Simulation summary

* ordered Si0.5Sn0.5 (#24): HSE03 computed band gap 0.6 eV
* MgCaTe2 (#123): DFT-HSE06 computed smallest direct gap 1.393 eV
* Y4SeS3Te2 (#5): DFT-HSE06 highest zone-centre vibration of the computed cell 315.9 cm⁻¹, energy of mixing from Y2Se2Te and Y2S2Te in the Immm structure 4.483 meV/atom
* Sc3Pd2Mg3Si (#189): PET-OMAD-S (machine-learned potential) (remark: doubtful: it relaxed to a cell whose proportions differ from the given one's by over 8%) lowest optical phonon at the zone centre (negative if imaginary) 85.76 cm⁻¹